rhombohedral Na$_{3}$GdI$_{3}$Cl$_{3}$ (R3) / r2SCAN+rVV10 (remark: the magnetic order is undecided) / maximum local magnetic moment 6.95 μ_B / magnetization 0.26 T / magnetic energy difference ΔE = E$_{other}$ − E$_{FM}$ (lowest-energy other order) 0.0 meV per magnetic atom